Formula & Space group & Method & Result \\
\hline
La$_3$Y$_2$Rh$_2$ & C2/m, monoclinic & DFT (r2SCAN) & La 5d electron count per atom (filled states) 2.3; La 5d-band center vs. E$_F$ (occupied states) -1.75 eV; La 4f electron count per atom (filled states) 0.2; La 4f-band center vs. E$_F$ (occupied states) -1.80 eV; Y 4d electron count per atom (filled states) 1.8; Y 4d-band center vs. E$_F$ (occupied states) -1.54 eV \\
HfNbMo & Imma, orthorhombic & DFT (r2SCAN) & Hf 5d electron count per atom (filled states) 2.8; Hf 5d-band center vs. E$_F$ (occupied states) -1.25 eV; Nb 4d electron count per atom (filled states) 4.3; Nb 4d-band center vs. E$_F$ (occupied states) -1.73 eV; Mo 4d electron count per atom (filled states) 5.3; Mo 4d-band center vs. E$_F$ (occupied states) -1.84 eV \\